Crystal; Symmetry; System; Theory; Remark; Result; observed
WSiC₂(11-20) slab; P6₃mc; t_film = 4.6 Å; PBEsol; -; electron work function 4.74 eV; -
CaBe₂CS; P3m1; ε_biaxial = +1.2%, strain plane (0001) in the ordered-cell basis; AM05; -; "calculated largest energy gap near the Fermi level 1.240 eV; calculated occupied-unoccupied gap 1.240 eV"; -
Mg₂Ag; I4/mmm; -; PBEsol; -; ΘD (elastic) 304.1 K; -
W₂Mo₃S₃Se₇; Cm; point defect Vac_{W} (q = 0) (next to 3 S and 3 Se), simulation box of 30 atoms; r²SCAN+D3(BJ); -; "mean radial displacement of the defect's first coordination shell (positive outward) 0.055 Å; largest displacement magnitude among host-lattice atoms 0.484 Å"; -
GeSb2SeTe3; R3m; sheet, 1 layer; PBE; doubtful; VBM depth below vacuum 4.33 eV; -
ordered Ge₁.₅Si₁.₅N₄; P-6; point defect Vac_{N} (q = 0) (next to 2 Ge and 1 Si), simulation box of 28 atoms; PBEsol; -; "mean radial displacement of the defect's first coordination shell (positive outward) 0.127 Å; largest displacement magnitude among host-lattice atoms 0.795 Å"; -
La5Sb3; P63/mcm; -; r²SCAN+rVV10+SOC; -; near-Fermi-level density of states (DOS, window half-width ≈ 0.4 eV) 0.934 states/eV per atom; -
K₄ZnP₂(11-20) slab; R-3m; t_film = 14.2 Å; r2SCAN; -; E_surf 0.35 J/m^2; -
SnMoS₄; P2₁/m; -; MACE-MPA-0 (machine-learned potential); doubtful: it includes the strain energy of another functional's geometry; formation energy from the elements -0.44 eV per atom; -
thenardite (Na2SO4); Fddd; (010) surface, 7.3 Å film; rSCAN; -; VBM depth below vacuum 6.74 eV; -
CoSBr; Pmmn; sheet, 2 layers; PBE; -; near-Fermi-level density of states (DOS, window half-width ≈ 0.2 eV) 0.327 states/eV per atom; -
TiTaGe₂(010) slab; Amm2; t_film = 7.5 Å; LDA; -; near-Fermi-level density of states (DOS, window half-width ≈ 0.2 eV) 0.807 states/eV per atom; -
2H-InAs(11-20) slab; -; t_film = 12.9 Å; r2SCAN; -; VBM depth below vacuum 5.21 eV; InAs (F-43m): ionisation energy 5.3 eV (photoemission threshold)
Cd₂MgZnS₃Te; Pm; point defect Sᵢ (q = 0), 32-atom supercell, elemental reference states; PBE+D3; doubtful: it includes the strain energy of another functional's geometry; E_f 1.32 eV; -
Sr3Zr2Nb2O12; R-3m; -; PBEsol; -; "cell length a 5.746 Å; lattice parameter c 27.66 Å; mass per unit volume 5.184 g/cm^3; average nearest-neighbor distance ⟨dNN⟩ 2.131 Å; average nearest-neighbor distance around Sr (CN = 12) 2.845 Å"; -
ordered ZnSe₀.₅Te₀.₅; R3m; -; PBE; -; "cell length a 4.221 Å; lattice parameter c 20.65 Å"; -